Computed values

r2SCAN run on tetragonal NiPdCu₂ (P4/mmm) finished: ρ = 9.95 g/cm^3, energy relative to competing phases = 88 meV per atom, E_coh = 4.13 eV atom⁻¹, DOS at E_F = 0.63 per eV per atom
r2SCAN+rVV10 run on (11-21)-oriented trigonal Cs₂SrCdI₆ surface (P-3m1) finished: surface energy per unit area = 0.2 J/m^2
r2SCAN run on monoclinic Ca₂SiO₄ (dicalcium silicate) (C2/c) finished: G-modulus = 51 GPa, elastic modulus = 130 GPa [measured: Ca2SiO4 (phase not stated): Young's modulus 140 GPa]
r2SCAN run on orthorhombic Pb₂ScOsO₆ (Ima2) finished: magnetization M = 0.0 μB per atom
r2SCAN run on monoclinic FeS (iron(II) sulfide) (P2/c) finished: formation energy from the elements = -0.5 eV atom⁻¹ [measured: FeS (phase not stated): formation enthalpy -101.7 kJ/mol, or -0.527 eV/atom (298 K)]
PBEsol+DMFT at 300 K, paramagnetic run on tetragonal ScVN₂ (I4₁/amd), double counting: following, bands: pbesol, kelvin: 300 finished: E_g (DMFT, paramagnetic) = 0.0 eV, DMFT mass renormalization = 2.08, γ_DMFT per f.u. = 11.2 mJ/(mol K²), largest long-lived local moment of the paramagnet along a single axis from dynamical mean-field theory = 0.52 Bohr magnetons, largest instantaneous local magnetic moment along one axis from DMFT = 1.87 Bohr magnetons
HSE06 run on monoclinic AlPO₄ (aluminium phosphate) (P2₁/c) finished: theoretical bandgap energy = 7.4 eV [measured: AlPO4 (phase not stated): optical gap 8.1 eV]
r2SCAN run on monoclinic CoTeO₄ (P2₁/c) finished: magnetization M = 0.0 μB per atom